When V9Ti2Re in Cmmm is calculated with HSE06, the density of electronic states g(E) within roughly 0.4 eV on either side of the Fermi level is 1.002 states/eV per atom.
When TaNi2Ge3 in P4/mmm is calculated with PBEsol, the density of electronic states g(E) within roughly 0.4 eV on either side of the Fermi level is 0.582 states/eV per atom and the highest Γ-point phonon frequency of the simulation cell is 226.2 1/cm.
When ordered TaAl0.75Ga0.25B in Cm is calculated with r²SCAN, the density of electronic states g(E) within roughly 0.4 eV on either side of the Fermi level is 0.322 states/eV per atom, the highest Γ-point phonon frequency of the simulation cell is 803.7 1/cm and the energy relative to the composition-weighted average of TaAlB and TaGaB in their Cmcm forms is -0.298 meV atom⁻¹.
When CoPt5Cu6 in P-62m is calculated with HSE06, the density of electronic states g(E) within roughly 0.4 eV on either side of the Fermi level is 0.319 states/eV per atom, the spin polarization around the Fermi energy is -9.92 % and the max. atomic spin moment ms is 2.353 Bohr magnetons.
When InSnSb in F-43m is calculated with r2SCAN+rVV10+SOC (remark: doubtful), the density of electronic states g(E) within roughly 0.4 eV on either side of the Fermi level is 0.483 states/eV per atom.
We ran PBEsol on Ni2PtB3 in C2/m and found that its density of electronic states g(E) within roughly 0.4 eV on either side of the Fermi level is 0.271 states/eV per atom, its Hill-averaged shear modulus GH is 58.57 GPa, its VRH Young's modulus is 161.0 GPa, its highest Γ-point phonon frequency of the simulation cell is 778.7 1/cm, its energy relative to the composition-weighted average of PtB and NiB in their R-3m forms is -11.96 meV atom⁻¹ and its Poisson's ratio (Voigt–Reuss–Hill average) is 0.375.
When NbAu in P4/mmm is calculated with HSE06, the density of electronic states g(E) within roughly 0.4 eV on either side of the Fermi level is 0.604 states/eV per atom.
When ScAlIr2 in P4/mmm is calculated with TPSS, the density of electronic states g(E) within roughly 0.4 eV on either side of the Fermi level is 0.182 states/eV per atom.
We ran r²SCAN on V4CuRe3As4 in I4mm and found that its density of electronic states g(E) within roughly 0.4 eV on either side of the Fermi level is 0.536 states/eV per atom and its highest Γ-point phonon frequency of the simulation cell is 346.3 1/cm.
We ran r²SCAN on V4MoAl in P4/mmm and found that its density of electronic states g(E) within roughly 0.4 eV on either side of the Fermi level is 0.915 states/eV per atom.
When Zr4CuGa in I422 is calculated with HISS, the density of electronic states g(E) within roughly 0.4 eV on either side of the Fermi level is 0.615 states/eV per atom.
When Bi2Pd in C2/m is calculated with HSE06, the density of electronic states g(E) within roughly 0.4 eV on either side of the Fermi level is 0.365 states/eV per atom.